First-principles data

Within rev-vdW-DF2, SiHI2* on NbSi2(10-12) (Si-terminated) with 6.5 Br per nm² pre-adsorbed (1.53 nm² cell) (remark: this method missed its lab check on clean surfaces; the surface itself rearranges; the layer rearranges into a higher form than its reference, and a lower one may exist) is found to have a formation energy E_f with respect to gaseous HI, SiH4 and H2 of -1.40 eV.

H at a vacancy trap site in palladium (Pd) (space group Fm-3m) (H next to 3 Pd, including the vacancy's formation, H taken from H2 gas) was studied in r2SCAN+rVV10 on rescaled r2SCAN geometries (remark: not checked against measurements; run without spin, though r2SCAN would give the crystal moments), where its solution energy without ZPE correction equals 0.97 eV and its energy of solution corrected for zero-point vibrations using r2SCAN frequencies equals 1.01 eV.

Within binary-encounter-Bethe (BEB) theory on Hartree-Fock orbitals with an ωB97M-V threshold, gaseous c-C3F6O (name: hexafluoropropylene oxide) (remark: not checked against measurements) is found to have a total electron-impact ionization cross section at 200 eV of 9.72 Å², a total electron-impact ionization cross section at 500 eV of 6.61 Å² and a total electron-impact ionization cross section at 1000 eV of 4.26 Å².

Within PBEsol, Ga_Ru in hcp ruthenium metal (remark: this method missed its lab check) is found to have a minimum principal component of the elastic dipole tensor (positive = expansive) of 0.9 eV, an intermediate eigenvalue of the elastic dipole tensor (positive for lattice expansion) of 0.9 eV and a largest eigenvalue of the defect force-dipole tensor (positive when the defect expands the lattice) of 4.1 eV.

aluminium oxide (Al2O3) (space group R-3c) (corundum-type structure, in tension along [10-11], other stresses relaxed) was studied in RPBE (remark: not checked against measurements), where its ε_eng at peak tensile stress equals 12.5 %.

Within harmonic transition-state theory on rev-vdW-DF2, scission of surface-bound CCHCHCHCCC into surface-bound CCHCHCHC and C2 on the Al/Co termination of CoAl(110) (remark: this method missed its lab check on barriers) is found to have a lg(k_fwd/s⁻¹) at 200 °C of 9.8, a lg(k_fwd/s⁻¹) at 300 °C of 10.3 and a lg(k_fwd/s⁻¹) at 400 °C of 10.7.

The Si_Al-O_As associate in B3 aluminium arsenide (charge +1, C3v symmetry, local vibrational mode: the 5th highest of 5, 2-fold degenerate, in a phonon gap) was studied in r2SCAN, where its mode kinetic energy fraction on the 3rd-largest contributor of 5 nearby As atoms equals 0.05, its mode kinetic energy fraction on the 4th-largest contributor of 5 nearby As atoms equals 0.05 and its mode kinetic energy fraction on the 5th-largest contributor of 5 nearby As atoms equals 0.05.

one Si atom filling a monovacancy 4.4 Å beneath the Ir(111) surface was studied in r2SCAN+rVV10 on rescaled rev-vdW-DF2 geometries (remark: the same calculation in rev-vdW-DF2 missed its lab check on pure metals), where its substitutional formation energy E_form (Si supplied by solid silicon, Ir removed to solid iridium) equals -0.30 eV.

Within r2SCAN, F on O's site in amorphous In-Ga-Zn oxide (In:Ga:Zn = 1:2:1) (charge +1, as a fluoride ion, with F bonded to Ga at 1.87 Å, Zn at 2.04 Å) (remark: a learned potential made the glass) is found to have a highest local vibrational mode frequency of the defect (harmonic, frozen host) of 447 cm-1 and a q_Bader of that F of -0.78 e.

adsorbed SiH4 on bare Al(111) (coverage 0.91 per nm², intact) was studied in RPA@PBEsol//r2SCAN+rVV10 (remark: not checked against measurements), where its adsorption energy, defined as E(adsorbate/surface) − E(surface) − E(free adsorbate) equals -0.11 eV.

Within transition-state theory on HSE06-D3(BJ)//r2SCAN+rVV10, the reaction SiH3Cl → SiH3* + Cl* (opening one of the surface's Si-Si bonds) on Si(100)-(2×1), with one Cl on each dimer atom (1.18 nm² cell, gas at 10 Pa) (remark: r2SCAN+rVV10 missed its lab check on sticking probabilities; with estimated vibrations) is found to have a log10[k(250 °C)/s⁻¹] for the adsorbed precursor state reacting of -16.3.

4H-SiC:Al (P63mc, [Al] = 3.0×10²¹ cm⁻³, 6.25% of C sites) (periodic array of neutral dopants, site beside 4 Si (hexagonal), at the undoped r2SCAN lattice, site symmetry 3m) was studied in r2SCAN (remark: not checked against measurements; another form is close in energy, and other methods may prefer it), where its strain along the c axis if the cell were allowed to relax equals 2.746 %, its strain normal to the c axis if the cell were allowed to relax equals 1.438 %, its dopant lattice expansion coefficient β = (Δa/a)/N equals 6.20 Å3 and its computed strain-induced band-gap shift (dopant lattice strain only) equals -0.063 eV.

Within r2SCAN, an O atom (bonded to 3 In and 1 Zn; 3.26 Å from the defect) at interstitial H (charge -1; as a hydroxyl; nearest metals Ga at 2.4 Å, Zn at 2.6 Å, Ga at 2.6 Å, In at 2.7 Å and In at 2.9 Å) in amorphous InGaZnO4 cooled from the melt at 3 K/ps (remark: not checked against measurements; a learned potential made the glass; metals trap two of the electrons, and in HSE06 such forms are almost never as stable as charge +1; includes a lasting rearrangement of the glass; without the cell's charged background, about 0.2 eV higher per unit of positive charge; with the core hole its sign may differ) is found to have an initial-state O 1s core-level shift (CLS) from the mean O binding energy in the defect-free film of -0.23 eV and an O 1s binding energy shift in the initial-state approximation, relative to the same atom without the defect of -0.51 eV.

bond scission in Mo(NH)(OH)Cl* to give Mo(NH)Cl* and OH* on a β-Mo2N(001) slab terminated by Mo and N atoms was studied in rev-vdW-DF2 (remark: this method puts whole depositions too far uphill), where its reaction energy relative to isolated adsorbed species, without coadsorbate interactions equals 0.20 eV.

Within LDA, a rutile cell of 8 TiO2 formula units with substitution of 1 La for Ti and 1 F for O (lowest arrangement found, stress-free, space group P1, the ideal rutile cell's axes a ≤ b) (remark: the same calculation in r2SCAN+rVV10 missed its lab check; the rutile cell is partly reconstructed; the cell is polar, so this may be a frozen ferroelectric's response; undoped rutile TiO2 comes out much too soft) is found to have a frequency of the soft mode polarized along a of 223 cm-1, a soft-mode frequency ωs in the b direction of 226 cm-1, a c-axis soft-mode frequency of 123 cm-1, a Δε_soft/ε_ion along a of 0.19, a soft-mode fraction of the ionic dielectric tensor component ε_ion,bb of 0.14 and a ratio of the soft-mode dielectric strength to the ionic permittivity along c of 0.13.

Within HSE06 ΔSCF, a C atom (bonded to 1 H at 1.09 Å and 3 Si at 2.00 to 2.02 Å; 3.0 Å from the defect's centre; 0.5 Å into the amorphous SiO2 from the interface at the Si face (0001) of 4H-SiC) at an O vacancy (charge 0; 2.0 Å into the amorphous SiO2 from the interface at the Si face (0001) of 4H-SiC) in a stack of nitrided SiO2 on the polar faces of 4H-SiC (remark: atoms' shifts narrowly missed their lab check; one small model of the interface; includes this model's interface dipole) is found to have a C 1s binding energy minus its average over interior sites of the 4H-SiC without the defect of 0.62 eV.